Ni6Zn2Ge in P-62m, No. 189 was studied in vdW-DF2, where its density of states within about 0.2 eV of the Fermi energy equals 0.705 states/eV per atom. Within MACE-MPA-0 (machine-learned potential), marcasite FeS2 in Pnnm is found to have an E_form of -0.53 eV/atom. Experiment gives it a formation enthalpy of -169.4 kJ/mol (marcasite, 298 K). A neutral hydrogen interstitial defect (H_{i}) in SnGe6Se3Te4 in Cm, No. 8 (56-atom cell, from the pure elements) was studied in PET-OMAD-S (machine-learned potential), where its defect formation energy equals 0.95 eV. Ag2Cu7 in R-3, No. 148 was studied in PET-OMat-S (machine-learned potential), where its E_form equals 0.08 eV/atom. Within r²SCAN+rVV10, Co substituting for Nb (12-fold site) in Nb5Se4 in I4/m (1 in 15) is found to have a substitution energy E_sub of 1.16 eV. NpB12 in Fm-3m was studied in DFT (PBEsol), where its V/N equals 7.8 Å3/atom. Ti substituting for Zr in ZrNb3C3 in R3m (1 in 4) was studied in DFT (PBEsol), where its density of states within about 0.4 eV of the Fermi energy equals 0.548 states/eV per atom. Within HSE06 hybrid DFT, tantalum at the titanium position (Ta_{Ti}) in TiWCoPt in Pmmm, No. 47 (1 in 8) is found to have a substitution energy E_sub of 0.12 eV. The (100) facet of Ta6VFe in I4/mmm, No. 139 (6.7 Å film) was studied in PET-OMat-S (machine-learned potential), where its surface energy σ equals 2.31 J/m^2. Gold at the aluminum position (Au_{Al}) in β1-Cu3Al (1 in 8) was studied in r²SCAN+rVV10 (remark: doubtful), where its substitution energy E_sub equals 0.87 eV. Neutral vanadium on the tungsten site in VNbW2O10 in P4mm, No. 99 (28-atom cell) was studied in DFT (PBEsol) (remark: doubtful: the moment doesn't fit the electron count, so bands are partly filled on this k-mesh), where its density of states within about 0.4 eV of the Fermi energy equals 0.210 states/eV per atom, its electron spin polarization in an energy window around EF equals -1.19 %, its net magnetic moment of the simulation cell (spin only) equals 1.58 Bohr magnetons and its maximum local spin moment equals 0.544 Bohr magnetons. A sheet of ZrS2 in R-3m (3 layers) was studied in DFT-LDA, where its CBM effective mass equals 0.41 m0. Within DFT (PBEsol), the (11-20) facet of Ni6In2SnSb in P-6m2, No. 187 (6.2 Å film) is found to have a density of states within about 0.2 eV of the Fermi energy of 0.719 states/eV per atom. Tantalum at the zirconium position (Ta_{Zr}) in Zr2MnIr2NiAl2 in P-4m2, No. 115 (1 in 8) was studied in r2SCAN meta-GGA, where its substitution energy E_sub equals 0.04 eV. Within GAM, the (010) facet of Ba2Zn2PAsO in Cm, No. 8 (6.1 Å film) (remark: doubtful: it includes the strain energy of another functional's geometry) is found to have a surface energy σ of 0.61 J/m^2. Within MS1, the (100) facet of NbPd in C2/m, No. 12 (4.5 Å film) (remark: doubtful: it includes the strain energy of another functional's geometry) is found to have a surface energy σ of 1.87 J/m^2.